Crystal & Functional & Remark & Result \\
\hline
amorphous hafnium oxynitride (N/(N+O) = 0.5) & r2SCAN+rVV10 & a learned potential made the glass & harmonic phonon specific heat at 500 K 0.285 J/(g K); harmonic phonon specific heat at 600 K 0.295 J/(g K) \\
Zr$_{0.77}$Ti$_{0.16}$B$_{0.07}$ glass & r2SCAN & a learned potential made the glass; some cells are partly ordered & harmonic phonon specific heat at 500 K 0.310 J/(g K); harmonic phonon specific heat at 600 K 0.312 J/(g K) \\
amorphous Zr36Ir26Cu21Ta17 & r2SCAN & a learned potential made the glass & harmonic phonon specific heat at 100 K 0.142 J/(g K); harmonic phonon specific heat at 150 K 0.168 J/(g K); harmonic phonon specific heat at 200 K 0.180 J/(g K); harmonic phonon specific heat at 250 K 0.185 J/(g K); harmonic phonon specific heat at 300 K 0.189 J/(g K); harmonic phonon specific heat at 400 K 0.192 J/(g K) \\
Pd$_{0.81}$Cu$_{0.05}$Si$_{0.14}$ glass & r2SCAN & a learned potential made the glass & harmonic phonon specific heat at 100 K 0.179 J/(g K); harmonic phonon specific heat at 150 K 0.218 J/(g K); harmonic phonon specific heat at 200 K 0.236 J/(g K); harmonic phonon specific heat at 250 K 0.246 J/(g K); harmonic phonon specific heat at 300 K 0.252 J/(g K); harmonic phonon specific heat at 400 K 0.259 J/(g K) \\
amorphous Al$_{0.5}$Mg$_{0.4}$Si$_{0.1}$O$_{1.35}$ & r2SCAN+rVV10 & a learned potential made the glass & harmonic phonon specific heat at 100 K 0.257 J/(g K); harmonic phonon specific heat at 150 K 0.440 J/(g K); harmonic phonon specific heat at 200 K 0.597 J/(g K); harmonic phonon specific heat at 250 K 0.722 J/(g K); harmonic phonon specific heat at 300 K 0.820 J/(g K); harmonic phonon specific heat at 400 K 0.955 J/(g K) \\
amorphous Hf$_{0.4}$Ta$_{0.35}$Si$_{0.25}$O$_{2.175}$ & r2SCAN+rVV10 & a learned potential made the glass & harmonic phonon specific heat at 500 K 0.385 J/(g K); harmonic phonon specific heat at 600 K 0.402 J/(g K) \\
amorphous Zr66Ta34 & r2SCAN & a learned potential made the glass; some cells are partly ordered & harmonic phonon specific heat at 500 K 0.202 J/(g K); harmonic phonon specific heat at 600 K 0.203 J/(g K) \\
amorphous As$_{0.13}$Te$_{0.31}$Se$_{0.56}$ & r2SCAN+rVV10 & a learned potential made the glass & harmonic phonon specific heat at 100 K 0.204 J/(g K); harmonic phonon specific heat at 150 K 0.233 J/(g K); harmonic phonon specific heat at 200 K 0.246 J/(g K); harmonic phonon specific heat at 250 K 0.253 J/(g K); harmonic phonon specific heat at 300 K 0.257 J/(g K); harmonic phonon specific heat at 400 K 0.261 J/(g K) \\